{"compound": "Pb(AsF₆)F₃", "space_group": "C2/c, No. 15", "method": "HSE", "calculated min. direct gap [eV]": 3.09}
{"compound": "NbTe₂I₂", "space_group": "P1̄, No. 2", "method": "HSE06+D3", "calculated min. direct gap [eV]": 1.02, "density [g/cm^3]": 6.55, "E_hull (compound itself excluded from the hull) [meV atom⁻¹]": 15}